Simulation summary

Formula  Symmetry  System  Functional  Remark  Result  observed
geikielite (TiMgO3)  #148  Au on the Ti site (Au_{Ti}), on 1 of 14 sublattice sites  DFT (r2SCAN)  -  length of lattice vector a 5.070 angstrom; length of lattice vector c 13.90 angstrom; ⟨d⟩ from the doped site to its 6 NNs 2.094 angstrom; ΔV/V (per-atom volumes) 0.830 %  -
tetragonal SnCu2Au2  #107  Pd on the Au site (Pd_{Au}) (10-fold site), on 1 of 10 sublattice sites  hybrid DFT (HSE06)  doubtful: it includes the strain energy of another functional's geometry  substitution energy E_sub -0.54 eV  -
CuCd6InO8  P-42m  Ga substituting for Cd (site 3 of 3), 1 in 12  N12  -  electronic DOS in a window of about ±0.4 eV centered on the Fermi energy 0.210 states/eV per atom; net μ_spin per cell 0.001 Bohr magnetons; highest spin magnetic moment among all atomic sites 0.000 Bohr magnetons  -
orthorhombic Au3PtSc4  #47  neutral Au vacancy (V_{Au}) (8-fold site), 32-atom host supercell  hybrid DFT (HSE06)  -  electronic DOS in a window of about ±0.4 eV centered on the Fermi energy 0.505 states/eV per atom  -
orthorhombic SnCu2S3  #43  -  mBEEF  doubtful: it includes the strain energy of another functional's geometry  heat of formation -0.35 eV/atom  SnCu2S3 (phase not stated): formation enthalpy -242.6 kJ/mol, or -0.4191 eV/atom (298 K, EMF)
rhombohedral NbTiC  #160  Si on the C site (Si_{C}) (site 2 of 2), on 1 of 8 sublattice sites  DFT (r2SCAN)  -  electronic DOS in a window of about ±0.4 eV centered on the Fermi energy 0.614 states/eV per atom  -
triclinic Ga2RuFe3  #1  -  DFT (PBEsol)  doubtful: it relaxed to a cell whose proportions differ from the given one's by over 8%  total magnetic moment per atom 1.19 Bohr magnetons per atom  -
orthorhombic VMoSe4  #51  neutral Se antisite on the vanadium site (Se_{V}), 24-atom host supercell  hybrid DFT (HSE06)  -  electronic DOS in a window of about ±0.4 eV centered on the Fermi energy 0.186 states/eV per atom; spin polarisation near the Fermi level 7.73 %; highest spin magnetic moment among all atomic sites 1.410 Bohr magnetons  -
hexagonal Os2B3  #194  Ag on the Os site (Ag_{Os}), on 1 of 16 sublattice sites  optB88-vdW  doubtful: it includes the strain energy of another functional's geometry  substitution energy E_sub 3.68 eV  -
tetragonal Co4Ir(1 0 1)  #139  film thickness 7.6 Å  PET-OMat-S (machine-learned potential)  -  specific surface energy 2.39 J/m^2  -
orthorhombic AlInAsSb(1 0 0)  #31  film thickness 10.8 Å  DFT (r2SCAN)  -  VBM depth below vacuum 5.21 eV  -
tetragonal W6Ta(1 0 0)  #139  film thickness 7.9 Å  hybrid DFT (HSE06)  -  electronic DOS in a window of about ±0.2 eV centered on the Fermi energy 0.715 states/eV per atom  -
tetragonal FeMn4Ta5  #123  -  DFT (PBEsol)  -  lowest q = 0 optical phonon frequency ν_opt (minus sign if imaginary) 52.53 cm-1  -
RhGeO4  Cmmm  -  DFT (r2SCAN)  -  cell volume per atom 10.0 Å³/atom  -
Ge-III(1 0 0)  -  hydrogen-terminated film, 11.9 Å thick  LAK  -  VBM depth below vacuum 5.09 eV  -
Ga2B5P6Sb  R3m  neutral P vacancy (site 6 of 6), 42-atom cell  DFT (r2SCAN)  -  largest displacement magnitude among host-lattice atoms 0.376 angstrom  -
orthorhombic Al5NP3As(0 1 0)  #44  film thickness 5.7 Å  hybrid DFT (HSE06)  -  calculated bandgap energy 0.33 eV  -
orthorhombic Zn2AgPd6  #69  -  DFT (PBEsol)  -  heat of formation -0.27 eV/atom  -
SrLaFeSnO6  Pc  Zn substituting for Fe, 1 in 4  hybrid DFT (HSE06)  not the ground state; doubtful: it includes the strain energy of another functional's geometry  substitution energy E_sub 2.98 eV  -
orthorhombic Ag4LiNaCl6  #65  -  LDA (VWN)  -  m_e* 0.29 m0  -
TiRh2Si  I4/mmm  (100) surface, 3.9 Å film  DFT (r2SCAN)  -  specific surface energy 2.19 J/m^2  -
ilmenite-type ZnTiO3  R-3  V substituting for Zn, 12.5% V  hybrid DFT (HSE06)  -  calculated max. energy gap near E_F 2.770 eV; calculated energy of the lowest unoccupied state relative to the highest occupied state 1.835 eV; net μ_spin per cell 3 Bohr magnetons; highest spin magnetic moment among all atomic sites 2.316 Bohr magnetons  undoped ZnTiO3 (R-3): band gap 3.06 eV
MnCo3  R-3m  -  hybrid DFT (HSE06)  -  calculated bandgap energy 0.00 eV  -
hexagonal PtCaP(11-20)  #187  film thickness 22.1 Å  r2SCAN+D3(BJ)+SOC  -  workfunction 3.99 eV  -
monoclinic AgLaCaTe3(0 1 0)  #11  film thickness 8.7 Å  hybrid DFT (HSE06)  -  CBM depth below vacuum 3.49 eV  -
HfTi4C2N3  I4mm  Nb substituting for Hf, 1 in 5  DFT (r2SCAN)  -  electronic DOS in a window of about ±0.4 eV centered on the Fermi energy 0.327 states/eV per atom  -
orthorhombic Mg2Ca2SiGe  #74  -  SevenNet-0 (machine-learned potential)  -  bulk modulus B_0 50 GPa  -
orthorhombic PbNb4Ta4  #44  -  DFT (PBEsol)  -  heat of formation 0.08 eV/atom  -
tetragonal Mg2GeSe4(1 0 1)  #121  film thickness 10.5 Å  DFT (r2SCAN)  -  CBM depth below vacuum 4.21 eV  -
tetragonal Al2InNAs2  #119  -  hybrid DFT (HSE06)  -  calculated max. energy gap near E_F 0.300 eV; calculated energy of the lowest unoccupied state relative to the highest occupied state 0.300 eV  -
tetragonal Ir3Ru  #139  Co on the Ru site (Co_{Ru}), on 1 of 8 sublattice sites  DFT (r2SCAN)  doubtful  net μ_spin per cell 2.524 Bohr magnetons  -
orthorhombic AlNiRhY2(1 0 0)  #44  film thickness 8.2 Å  r2SCAN+rVV10  -  workfunction 3.57 eV  -